DFT results

r²SCAN gives a (100) slab of Rh₂TaMg [#139] (4.2-Å-thick slab) an avg. NN distance rNN of 2.613 Å, an extent of the slab's atomic coordinates along the surface normal of 3.049 Å and a separation of the closest pair of atoms of 2.521 Å.